{"formula": "Al-substituted Ga0.75Sc0.25N in the rocksalt structure (Al cation-site fraction 16.7%)", "case": "fully relaxed, single Ga28Sc12Al8N48 SQS", "xc": "PBEsol", "remark": "the same calculation in r2SCAN+rVV10 missed its lab check", "relative energy (wurtzite phase = 0) [meV per formula unit]": 371.6}
{"formula": "bare Ru(0001)", "case": "F atom (in F3W; bonded to W) of the adsorbed product of the step WF4* → WF3* + F* (earlier: WF6 dissociates at its bond to F, then the fragment gives F to the face), coverage 0.99 per nm²", "xc": "RPBE ΔSCF on r2SCAN+rVV10 geometries", "remark": "its lab check passed, but had no case like this; the product may have lower forms", "F 1s core-level binding energy (CLBE, Fermi-level reference, aligned to one measured peak) [eV]": 683.61}